EAM (force field) run on PdCoFe₂ (P4/mmm) finished: second-order elastic constant C44 = 98.68 GPa
PET-OMat-S (machine-learned potential) run on GaInSe₂, nanosheet finished: E_f = -0.5 eV atom⁻¹
GGA-PBE run on Ta₃ZrHf₂N₆ (P6̄2m) finished: average DOS within approximately ±0.4 eV of the Fermi level = 0.349 states/eV per atom
GGA-PBEsol run on Nb4AlC3 (P63/mmc) finished: average DOS within approximately ±0.4 eV of the Fermi level = 0.295 states/eV per atom